Computed values

compound  symmetry  system  theory  remark  result
Aurivillius-phase Ta₂Bi₂SrO₉  No. 36  Ga-for-Bi substitution (GaBi)  DD-RSH-CAM  a further charge may be stable; a charge may not be stable; a lower state may be missing  lowest thermodynamically stable charge state -2 e
Hf₀.₅Zr₀.₅O₂:(Nb,N) in the polar Pca2₁ phase, 12.5% cation-site Nb and 6.25% anion-site N  -  σ = 0, single SQS configuration, Hf₁₄Zr₁₄Nb₄O₆₀N₄  r2SCAN  not checked against measurements  mean electronic dielectric constant 5.32